Computed values

Task: estimate the TM result for BaCuInSn (space group R3m) (remark: doubtful: it includes the strain energy of another functional's geometry).
Answer: formation enthalpy -0.3 eV atom⁻¹

Q: What does DFT-PBEsol give for LaInS₂ (space group R3m, rhombohedral)?
A: The calculated min. direct gap is 1.835 eV.

Task: estimate the DFT (r2SCAN) result for Y₅Mg (space group P-6m2, hexagonal) (on the lattice of Ca5Mg).
Answer: calculated band gap Eg 0.0 eV

Task: estimate the DFT-PBEsol result for Ga (space group Cmcm) (at 12 GPa).
Answer: calculated band gap Eg 0.0 eV
Experiment gives Ga (Cmce) at ambient pressure a band gap of 0 eV (a metal, no gap).